Calculated properties

When cubic Laves phase Co2Y(311) is calculated with r2SCAN, the surface energy σ is 1.48 J m⁻². When trigonal Cl6Li2Te(11-23) [No. 162] is calculated with r²SCAN+rVV10, the surface energy σ is 0.20 J m⁻². When the (010) surface of NH4Mo6S12·3NH3 [Pm] is calculated with r²SCAN+rVV10, the surface energy σ is 0.21 J m⁻². When tetragonal AlCLi(102) [No. 129] is calculated with r2SCAN (remark: perhaps lowered by a distortion), the surface energy σ is 1.06 J m⁻². When orthorhombic NbO6RbTe(011) [No. 74] is calculated with r2SCAN (remark: may be polar), the surface energy σ is 1.09 J m⁻². When the (21-31) surface of In3GaO6 [R-3] is calculated with r2SCAN (remark: may be polar), the surface energy σ is 1.25 J m⁻². When orthorhombic B2Mn6Si(101) [No. 71] is calculated with r2SCAN, the surface energy σ is 2.19 J m⁻². When the (01-12) surface of Li3Ga2N3 [P3m1] is calculated with r2SCAN, the surface energy σ is 1.13 J m⁻². When tetragonal Ga2MgP4Si(110) [No. 121] is calculated with r2SCAN, the surface energy σ is 0.90 J m⁻². We ran r²SCAN+rVV10 on trigonal CsGa2In4Pt3(0001) [No. 156] (another termination) and found that its surface energy σ is 0.53 J m⁻². We ran r2SCAN on tetragonal AsGaTa(112) [No. 139] and found that its surface energy σ is 1.43 J m⁻². We ran PBEsol on orthorhombic Ba2GeLa2S3(001) [No. 51] and found that its surface energy σ is 0.28 J m⁻².